zinc-blende InP in F-43m, C on P's site next to a vacancy of P, charge 0 by DFT-r2SCAN => QTAIM charge of a single In atom 4.0 Å away from the defect centre 0.55 e, QTAIM charge of a single In atom 4.2 Å away from the defect centre 0.88 e, QTAIM charge of a single P atom 4.7 Å away from the defect centre -0.82 e, QTAIM charge of a single P atom 5.3 Å away from the defect centre -0.81 e, avg. Bader charge (4 P sites, 5.4 Å from defect center) -0.83 e, QTAIM charge of a single P atom 5.5 Å away from the defect centre -0.82 e
hydroxyl-terminated bixbyite In2O3(111) with 3.4 bridging OH groups per square nanometer, surface In atom (bonded to 5 O; 1.5 Å below the adsorbate-free surface's top heavy atom) beside the adsorbed product of the step O-H* + MgCp2 → O-Mg(C5H5)* + CpH, surface concentration Γ = 0.56 nm⁻² by r2SCAN on r2SCAN+rVV10 geometries (remark: the product may have lower forms) => ground-state q_Bader(In) 1.88 e, Bader charge of In with the core hole (hole charge included) 2.27 e
ZnS in F-43m, In on Zn's site at the intrinsic stacking fault on (111), charge +1 by DFT-r2SCAN => Bader charge of In at the site nearest the fault plane 1.37 e, distance between indium and its closest atom, for In on the site nearest the fault plane 2.463 Å, indium Bader net charge away from the fault (bulk-like site) 1.36 e, shortest bond length of In in the bulk-like region away from the fault 2.462 Å
RhSi in Pnma, In_Si center by DFT-r2SCAN => net Bader charge of indium 0.69 e, magnetic moment on the In atom 0 μB, V_rel 9.1 Å^3, minimum In-Rh distance 2.58 Å, minimum In-Si distance 2.75 Å
CuAu-I ordered InGaAs2 in P-4m2, Te on As's site next to Zn on Ga's site, In and Ga in alternate (001) planes (the real alloy is mostly random), charge 0, atom: In with 3 As at 2.60 to 2.61 Å and 1 Te at 2.83 Å, 2.8 Å from the defect by DFT-r2SCAN => In Bader charge q (ground state) 0.70 e, In Bader charge variation ΔQ with respect to the perfect lattice -0.01 e
IrSi in Pnma, In on Si's site by DFT-r2SCAN => net Bader charge of indium 0.82 e, magnetic moment on the In atom 0 μB, V_rel 8.4 Å^3, minimum In-Ir distance 2.63 Å, minimum In-Si distance 2.79 Å